{"compound": "SiC", "space_group": "P63mc", "system": "4H polytype, in tension along [2-1-10], other stresses relaxed", "method": "RPBE", "remark": "not checked against measurements", "engineering tensile strain at the peak stress [%]": 27.5}